Computed values

Q: What does DFT-LDA give for V3WRe5Al (I4/mmm)?
A: The bulk modulus is 317 GPa.

Q: What does r2SCAN meta-GGA give for Ce₂Be₁₇ (R3̄m, #166)?
A: The bulk modulus is 107 GPa.

Task: estimate the r2SCAN meta-GGA result for Na₂BiSbO₆ (R3, #146).
Answer: bulk modulus 75 GPa

Q: What does r2SCAN+rVV10 give for GeNbSe (P4/nmm)?
A: The bulk modulus is 62 GPa.

Q: What does r2SCAN meta-GGA give for tetragonal Ba₂YCu₃O₆ (P4/mmm, #123)?
A: The bulk modulus is 106 GPa.
As measured, it has a bulk modulus of 125 GPa (tetragonal, high-pressure X-ray diffraction).

Q: What does r2SCAN meta-GGA give for LuPaO₄ (C2/m, #12)?
A: The bulk modulus is 213 GPa.

Task: estimate the r2SCAN+U result for MgNi2O4 (Pmma).
Answer: bulk modulus 152 GPa

Task: estimate the r2SCAN meta-GGA result for SrCa₂Al₂N₄ (Pnna, #52).
Answer: bulk modulus 101 GPa